Simulation summary

tetragonal BaTiO3 [P4mm]
functional: HSE06
calculated minimum direct band gap: 3.743 eV
measured: smallest direct gap = 3.05 eV (tetragonal, single crystal, 298 K, from k^2 extrapolation, optical absorption edge)

PtS [P42/mmc], (001)-plane biaxial strain: +1.5%
functional: PBE0@PBE
calculated minimum direct band gap: 2.445 eV
measured: unstrained PtS (P42/mmc): optical gap = 0.8 eV (300 K, direct)

Pb2CdS3 [P-3m1]
functional: RPBE
calculated minimum direct band gap: 1.006 eV

NaBiGe2P4 [I-4]
functional: HSE06@PBE
calculated minimum direct band gap: 0.895 eV